nonpolar orthorhombic Pbcn polymorph of HfO2 at an Tb cation fraction of 6.25% and a compensating O-vacancy site fraction of 1.56%, fully relaxed, single Hf30Tb2O63 SQS / r2SCAN+rVV10 / average Bader charge of Tb: 2.21 e / average Bader charge of Hf: 2.73 e / average Bader charge of O: -1.37 e
terbium-doped HfO2, antipolar orthorhombic phase (Pbca), 18.8% of cation sites doped, 4.69% of oxygen sites vacant as compensation, fully relaxed, single Hf26Tb6O61 SQS / r2SCAN+rVV10 (remark: a more distorted form of the stress-free antipolar phase is lower) / average Bader charge of Tb: 2.20 e / average Bader charge of Hf: 2.72 e / average Bader charge of O: -1.37 e